compound; space group; case; theory; calculated electronic band gap [eV]; observed
CBr3F3Si; No. 12; -; vdW-DF-C09; 4.67; -
NiSiP2; No. 115; P-4m2 ordered phase; WC; 0.00; -
YScSe; No. 129; using the YScTe cell parameters; SCAN; 0.00; -
NbSe2; P42/mnm; -; HISS; 0.00; NbSe2 (P63/mmc): band gap = 0 eV (a metal, no gap)